Simulation summary

r²SCAN run on hexagonal TaB2 (space group P6/mmm), Cl_i diffusion, highest TS for 2D diffusion in the (001) plane, Cl coordination: 2 B + 2 Ta (remark: the real crystal is probably full of vacancies, unlike this ideal one; rough, from a coarse k-mesh) finished: V_rel = 25.2 Å³
r²SCAN run on diamond (C), S_C–C_i, lowest-energy configuration for each charge state finished: relaxation volume for q = +1, EF at the VBM = 17.1 Å³, ΔV_rel (q = +1, EF = EC) = 17.9 Å³, lowest (most negative or least positive) strain derivative of the formation energy among defect orientations, (001) biaxial tension, charge state +1, Fermi level at the valence band maximum = -1100 meV/%, (dE_f/dε_∥)_max over orientations, (001) biaxial strain, tension positive, q = +1, EF = E_VBM = -562 meV/%, strain derivative of the defect formation energy for uniaxial stress along [110] (tensile strain positive), charge state +1, EF at the VBM, minimum over defect orientations = -572 meV/%, upper limit over orientations of the formation energy vs. tensile strain slope, uniaxial stress along [110], charge +1, Fermi energy at the valence band edge = -229 meV/%